Simulation summary

O2 on the Ru(10-15) surface at a 2,4-dimethylpentadienyl precoverage of 1.2 nm⁻², 1.69 nm² cell, dmpd: 2,4-dimethylpentadienyl by rev-vdW-DF2 (remark: an adsorbed state may be short-lived; it may split as it lands) => net Bader charge on the adsorbate -0.86 e, work function change on adsorption 0.22 eV, highest harmonic wavenumber of the adsorbate 606 cm-1